compound, symmetry, theory, result
Ba₂(SO₄)₂·H₂O, No. 4, DFT (r2SCAN), enthalpy of formation -2.1 eV atom⁻¹
hexagonal WSi2, P6222, r²SCAN+rVV10, calculated Eg^dir 0.83 eV